Simulation summary

According to PBEsol, Sr₂CoTeO₆ (I4/m) has a density of 6.138 g/cm³, a mean distance to the nearest neighbour of 2.087 Å, a lattice constant a of 5.554 Å, a lattice constant c of 8.029 Å and a mean distance from the Co site to its 4 nearest neighbours of 2.041 Å.
According to PET-OMat-S (machine-learned potential), ordered NiGe₀.₂₅Si₀.₇₅ (R3) (biaxially strained by -1.2% in the (0001) plane) has a volume of 11.8 Å³/atom.